Simulation summary

When Au2Ba4CuZn (space group Cm, #8) is calculated with HSE06 hybrid DFT, the volume per atom is 35 A^3/atom.
We ran r2SCAN meta-GGA on LaCu2Si2 (space group Fmmm) and found that its volume per atom is 17 A^3/atom.
When stannite-type CuGaSe4Zn2 is calculated with PET-OMAD-S (machine-learned potential), the volume per atom is 22 A^3/atom.
When Y2Ni4GaGe3 (space group P-4m2) is calculated with DFT (PBEsol), the volume per atom is 15 A^3/atom.